G0W0@ωB97X-D3(BJ)//ωB97X-D3(BJ) run on gaseous TiCl3(OSiMe3), name: trichloro(trimethylsiloxo)titanium (remark: not checked against measurements) finished: IE of occupied level 13, numbered from the top with degenerate levels merged = 17.1 eV, IE of occupied level 14, numbered from the top with degenerate levels merged = 22.6 eV, IE of occupied level 15, numbered from the top with degenerate levels merged = 23.4 eV, IE of occupied level 16, numbered from the top with degenerate levels merged = 24.4 eV, IE of occupied level 17, numbered from the top with degenerate levels merged = 29.9 eV
G0W0@ωB97X-D3(BJ)//ωB97X-D3(BJ) run on gaseous GaCl2(AsH3), name: (arsine)dichlorogallium (remark: not checked against measurements) finished: IE of occupied level 13, numbered from the top with degenerate levels merged = 24.1 eV, IE of occupied level 14, numbered from the top with degenerate levels merged = 24.4 eV, IE of occupied level 15, numbered from the top with degenerate levels merged = 26.7 eV, IE of occupied level 16, numbered from the top with degenerate levels merged = 26.7 eV
G0W0@ωB97X-D3(BJ)//ωB97X-D3(BJ) run on gaseous CuF(hfac), name: fluoro(hexafluoroacetylacetonato)copper (remark: not checked against measurements) finished: IE of occupied level 13, numbered from the top with degenerate levels merged = 15.2 eV, IE of occupied level 14, numbered from the top with degenerate levels merged = 15.5 eV, IE of occupied level 15, numbered from the top with degenerate levels merged = 15.5 eV, IE of occupied level 16, numbered from the top with degenerate levels merged = 15.5 eV, IE of occupied level 17, numbered from the top with degenerate levels merged = 15.6 eV, IE of occupied level 18, numbered from the top with degenerate levels merged = 16.0 eV
G0W0@ωB97X-D3(BJ)//ωB97X-D3(BJ) run on gaseous Mo(OEt), name: ethoxomolybdenum (remark: not checked against measurements) finished: IE of occupied level 13, numbered from the top with degenerate levels merged = 19.9 eV, IE of occupied level 14, numbered from the top with degenerate levels merged = 23.6 eV, IE of occupied level 15, numbered from the top with degenerate levels merged = 29.4 eV